First-principles data

compound	space group	system	method	strain energy E_s [meV atom⁻¹]	applied uniaxial stress (σ > 0 for tension) [GPa]
CuInW2O8	P2, monoclinic	+2% uniaxial strain along [001]	PET-OMAD-S+D3(BJ) (machine-learned potential)	2.424	3.378